r2SCAN+rVV10 run on CuC5N2H5I (space group P-1), (121) face, top layer I, then H and 2 H finished: occupied surface-state energy referenced to the valence band top = 0.11 eV, mean tensile surface stress (τ11 + τ22)/2 = 0.0 N/m
r2SCAN+rVV10 run on SiSeS (space group Ima2), (010) face, top layer Se, then S finished: calculated surface bandgap Eg = 2.54 eV
r2SCAN with HSE06 band edges run on Sc2CaO4 (space group Fd-3m), O-site Cl (ClO) (remark: further charges may be stable) finished: unpaired electron number in the q = +1 state = 0.00, unpaired electron number in the q = 0 state = 1
DFT (r2SCAN) run on Au2ZnF8 (space group P2_1/c), (010) face, top layer F, then AuF2 (out of AuF3), F (out of AuF3) and Zn, from the bulk band edges finished: ionization potential (IP) = 8.80 eV
r2SCAN+rVV10 with HSE06 band edges run on InBiSe3 (space group R3m), H interstitial defect (H_i), growth conditions most conducive to defect formation finished: charge-state +1 formation energy (EF at the VB maximum) = 0.50 eV, charge-state 0 formation energy (EF at the VB maximum) = 1.72 eV, charge-state -1 formation energy (EF at the VB maximum) = 3.23 eV
r2SCAN+rVV10 run on SnTeSe4 (space group C2/m) finished: energy cost of exfoliation per unit area (ΔE_exf) = 18.3 meV/Å², layer exfoliation energy (ΔE_exf) = 80 meV/atom, ionization potential (IP) of the isolated layer = 5.71 eV
hybrid DFT (HSE06) run on K2NiF4-type HfSr2O4, O-site vacancy (VO), site multiplicity 4, Wyckoff letter e, coordinates 0 0 0.16 (remark: further charges may be stable; The perfect crystal gains by a distortion that a defect or a carrier set off in another calculation, so it is probably unstable at 0 K, and these numbers are for the undistorted form) finished: (2+/1+) double donor level above the valence band = 3.32 eV, (2+/1+) double donor level below the conduction band = 1.94 eV, (1+/0) donor level above the valence band = 4.00 eV, (1+/0) donor level below the conduction band = 1.26 eV
r2SCAN+rVV10 with HSE06 band edges run on AlYBa2Se5 (space group P-1), Y-site Cr (CrY) (remark: further charges may be stable) finished: zero-phonon line for hole capture in charge state -1 = 1.75 eV, relaxation energy for hole capture in charge state -1 = 0.64 eV, mean energy of the phonons coupled to hole capture by a centre of charge -1 = 16 meV, lower-bound Huang-Rhys factor for capture of a hole by the defect with charge -1 = 40.5, classical barrier for nonradiative hole capture in charge state -1 = 0.48 eV, emission maximum assuming radiative hole capture by a center of charge -1 = 1.11 eV
r2SCAN+rVV10 run on Bi2GeS4 (space group R-3m), (0001) face, top layer S, then Bi, from the bulk band edges finished: ionization potential (IP) = 6.06 eV
hybrid DFT (HSE06) run on diamond cubic Si (space group Fd-3m), Ag on Si's site next to interstitial H (remark: at or just beyond a band edge in HSE06) finished: (2+/1+) double donor level above the valence band = -0.07 eV, (2+/1+) double donor level below the conduction band = 1.21 eV, (1-/2-) double acceptor level above the valence band = 1.14 eV, (1-/2-) double acceptor level below the conduction band = 0.01 eV
DFT (r2SCAN) run on B20 CrSi, (111) face, top layer Si, then 3 Cr finished: work function φ = 4.66 eV; vs expt.: CrSi (P213): work function = 3.47 eV (298 K)
DFT (r2SCAN) run on Ti7SiN8 (space group Fm-3m), dilute Ca solute (remark: it replaces Si; with a chemical potential of 0.0 eV for the replaced atom) finished: enthalpy of dissolution of the solute from its elemental form = -2.56 eV